First-principles data

CuAuAgSbSe$_4$ (#16), in the unit cell of AgAuCuSbTe$_4$ by DFT (PBEsol) → average nearest-neighbor distance 2.581 angstrom, average distance from the Se site to its 4 nearest neighbors 2.676 angstrom